Calculated properties

Q: What does vdW-DF-C09 give for SbGaSeTe2 (space group R3m) (at 2 GPa)?
A: The average DOS within approximately ±0.2 eV of the Fermi level is 0.196 states/eV per atom.

Q: What does DFT (PBEsol) give for HfTi2Zn2Al2 (space group C2/m, #12) (biaxial ε∥ = +1.5%, (001) plane)?
A: The mean atomic volume is 16.3 Å3/atom.

Q: What does DFT (r2SCAN) give for AuPbBi (space group P3m1, #156) (biaxial ε∥ = +2%, (0001) plane)?
A: The calculated Eg is 0.00 eV.

Q: What does hybrid DFT (HSE06) give for BeMnS2 (space group I-42d, #122) (under 3 GPa)?
A: The calculated smallest direct gap is 3.822 eV, the largest on-site spin moment is 4.374 μB and the median ħω of optical transitions is 8.411 eV.

Q: What does DFT-LDA give for C10H4Cl2N4S4 (space group P21/c, #14) (remark: doubtful)?
A: The harmonic mean of the directional hole effective masses is 2.403 m_e.

Task: estimate the CHGNet 0.3.0 (machine-learned potential) result for In5CN4 (space group I4/m, #87).
Answer: mean atomic volume 13.7 Å3/atom

Task: estimate the M06-SX result for PbCd3S3Se (space group R3m, #160) (under 6 GPa).
Answer: calculated smallest direct gap 2.118 eV

Task: estimate the MEAM (force field) result for Fe7Al (space group I4/mmm, #139).
Answer: C44 114.8 GPa, Voigt-Reuss-Hill Poisson ratio ν_VRH 0.282, longitudinal sound velocity vl (polycrystalline) 6.075 km/s, vt (polycrystal) 3.346 km/s and Debye temperature from elastic wave velocities 485.9 K